First-principles data

V2RhCoGe2 (Pmn21), (100) surface, 7.4 Å film | DFT (r2SCAN) | density of states within about 0.2 eV of the Fermi energy 0.869 states/eV per atom
CuPt-ordered GaAs₀.₅Sb₀.₅ | DFT (r2SCAN) (remark: doubtful: it includes the strain energy of another functional's geometry) | formation energy from the elements -0.30 eV atom⁻¹